DFT results

| Compound | Symmetry | Case | Functional | Remark | Result |
|---|---|---|---|---|---|
| fluorinated m-HfO<sub>2</sub>(-111), F areal density 18.3 × 10¹⁴ cm⁻² | - | reaction HfCl2* + F* + SiCl4(g) → HfCl3* + SiFCl3(g) at a top Hf atom (originally bonded to already come out onto the surface, 6.3 Å from its site, and has 6 F), in a rebuilt form of the surface, 1.31 nm² cell | r²SCAN+rVV10 | not checked against measurements; the surface has many rebuilt forms, and lower ones may exist; the surface is metastable, as it has a lower form | reaction energy for uptake of the ligand -0.28 eV |
| dissociative electron attachment to gas-phase MoF<sub>5</sub>(SH) producing MoF<sub>5</sub>⁻ and SH | - | - | PBE0-D3(BJ)//ωB97X-D3(BJ) | not checked against measurements | E<sub>th</sub> (thermochemical, 0 K) -1.90 eV |
| rock salt MgO | - | P-for-O substitution, charge +1, spin 1, about D3d symmetry, nucleus: Mg with 5 O at 1.93 to 2.15 Å and 1 P at 2.35 Å, 2.35 Å from the atom with the most spin, mean of 6 alike | HSE | the isotropic part lacks core polarization | smallest-magnitude principal value of the ²⁵Mg hyperfine tensor -0.88 MHz; intermediate-magnitude principal value of the ²⁵Mg hyperfine tensor -0.92 MHz; magnesium-25 hyperfine interaction along the principal axis of strongest coupling -3.20 MHz |
| CpH adsorbed on Si-terminated TiSi(210) (axes b < c < a) | - | - | rev-vdW-DF2 | this method missed its lab check on binding energies | harmonic Gibbs free energy of adsorption at 10 Pa and 200 °C 0.37 eV; harmonic Gibbs free energy of adsorption at 10 Pa and 300 °C 0.64 eV; harmonic Gibbs free energy of adsorption at 10 Pa and 400 °C 0.91 eV |
| α-cristobalite SiO<sub>2</sub>(101) with 4.9 single Si-OH groups per nm² | - | reaction O-SiH3* + N2H4 → O-SiH2(NHNH2)* + H2 (co-reactant's ligand exchange; following O-H* + SiH3(NiPr2) → O-SiH3* + HNiPr2; the grafted Si is bonded to one O of the surface), 1.63 nm² cell | r²SCAN+rVV10 | not checked against measurements | adsorption energy prior to reaction, negative for binding -0.97 eV; reaction energy from separated reactants to separated products -0.92 eV; overall reaction energy at the best site found, separated reactants to separated products -1.08 eV; E<sub>rxn</sub> with the gaseous product still adsorbed, relative to the separated reactants -0.98 eV; desorption energy E<sub>des</sub> (gaseous product) 0.06 eV |
| P21/c-phase ZrO<sub>2</sub> with 3.12% of cation sites La, 3.12% of cation sites Al and 1.56% of O sites vacant to compensate charge | - | stress-free, one quasi-random Zr30LaAlO63 cell | GGA-PBEsol | not checked against measurements | ε<sub>∞</sub> (mean) 5.23 |
| a-TiO<sub>2</sub> with a surface OH coverage of 4.1 per nm² | - | reaction [C4H9S]* + TiCl4 → Cl* + [C4H9S]TiCl3 at a full inhibitor layer of butanethiol (bound by BuSH + OH* → C4H9S* + H2O; 2.7 per nm²), 1.46 nm² cell | ωB97M-V//r²SCAN+rVV10 | not checked against measurements; one patch of a glass that a learned potential made | reaction energy from the separated reactants to the separated products 0.36 eV |
| TiSi<sub>2</sub> | Fddd | vacancy-mediated migration of Au, on Si's site, paired with a vacancy of Si, axes a < b < c, rich limits set by the pure elements or spontaneous vacancies, ignoring other compounds | optB86b-vdW on r²SCAN geometries | the same calculation in r2SCAN missed its lab check; diffusion in real samples may be far faster | Q with thermal equilibrium vacancies (Ti-rich limit) 2.06 eV; Q with thermal equilibrium vacancies (Si-rich limit) 2.89 eV |